Simulation summary

BaSr2AlO (P4/mmm) was studied in r2SCAN+rVV10, where its enthalpy of formation equals -1.3 eV per atom. TaNb4VC3 (P3m1, #156) was studied in AM05, where its density of states within about 0.4 eV of the Fermi energy equals 0.522 states/eV per atom. Within GGA-PBEsol, MgZn2S2Se(100) (Imm2, #44) (3.9-Å-thick slab) is found to have an E_surf of 0.4 J m-2. Within r²SCAN, the point defect V_{Zn}× (site 6 of 7) in HgZn7S6Se2 (P3m1, #156) (48-atom host supercell, chemical potentials taken from the elemental phases) is found to have an energy of formation of 3.9 eV.